Compound & Symmetry & Method & Result \\
\hline
Mn4PtNi & Cmmm & MVS & N(E) within ~0.2 eV of EF 1.061 states/eV per atom; spin polarization around the Fermi energy 36.18 %; largest on-site spin moment 3.087 μ_B \\
ScZn4Al intermetallic & F-43m & SCAN & N(E) within ~0.2 eV of EF 0.461 states/eV per atom \\